Calculated properties

A (101)-oriented film of Fe₂Co₂Pd (~11 Å thick, indexed on the ordered crystal's axes, outermost Co replaced by Mn) was studied in r2SCAN, where its density of states within about 0.2 eV of the Fermi level equals 0.547 states/eV per atom, its spin polarisation near the Fermi level equals -51.89 % and its largest spin moment on one atom equals 4.061 μB.